formula & symmetry & case & method & remark & result \\
\hline
an O vacancy with added H near the interface of amorphous Al2O3 on amorphous SiO2 & - & 1.2 Å into the amorphous Al2O3 from interface 1 & HISS & one site in one model; a metastable level in HSE06; the passivant doesn't stay bonded at the defect; its depth differs with its charge; the same calculation in HSE06 missed its lab check & transition level above valence band of amorphous Al2O3 (+2/+1) 1.28 eV \\
NW$_{2}$ & I4$_{1}$/amd & Al in an interstitial position & RPBE on r2SCAN geometries & not checked against measurements; the host's order may not be its lowest; a lower, wholly distorted structure isn't counted; it pushes an atom of N off its site & solution energy (against bulk Al) 5.90 eV \\
transition state in the aqueous cleavage of the Ga-O bond of Ga(OH)2(H2O)-OZn(OH)(H2O)2 (a cluster model of an oxide of In, Ga, Zn or Sn, such as IGZO or ITO) by OH⁻ & - & 3 further explicit waters, etchant at 1 mol/L, hydrolysis; at this point: Ga-O breaks & B3LYP-D4/C-PCM & - & Ga-O distance (bond to the leaving group) 2.677 Å; magnitude of the imaginary frequency 102 cm-1 \\
Si3N4 on GaN(1-100) & - & Si atom (bonded to 1 H at 1.46 Å and 3 N at 1.74 to 1.79 Å; 5.0 Å into the amorphous Si3N4 from the interface) in a stack & PBEsol ΔSCF on HSE06 geometries & atoms' shifts narrowly missed their lab check; one small model of the interface; the frozen core made Si's shifts 12% too large in test molecules & core-level Si 2p binding-energy shift (relative to the mean line inside the amorphous Si3N4) -0.24 eV; initial-state part of the Si 2p shift (relative to the mean line inside the amorphous Si3N4) -0.20 eV; final-state (screening) part of the Si 2p shift (relative to the mean line inside the amorphous Si3N4) -0.04 eV \\